Calculated properties

crystalline HfTa/a-Al2O3, with 4.5 interfacial O atoms per nm² by r2SCAN meta-GGA (remark: a learned potential made the glass) => Φ_m of the separated electrode 3.843 eV, work of separation W_sep without relaxation 3.067 J m⁻²
Hf5Ga3 on AlN(0001) by r2SCAN with HSE06 band edges (remark: this method failed its lab check) => Schottky barrier to the conduction band 2.39 eV, Schottky barrier to the valence band 3.22 eV
cobalt aluminide (110) [Pm-3m]/niobium gallium carbide (0001) [P63/mmc] junction by r2SCAN+rVV10 => interfacial work of separation 4.77 J m⁻², minimum interfacial distance 2.38 Å, ΔΦ (CoAl relative to Nb2GaC) 0.24 eV
F-43m AlAs(100) on I-42d ZnSiAs2(100), fit 4 by r2SCAN+rVV10 with dielectric-dependent hybrid r2SCAN band edges (remark: not checked against measurements) => VBM of AlAs relative to ZnSiAs2 -0.50 eV, CBM of AlAs relative to ZnSiAs2 -0.03 eV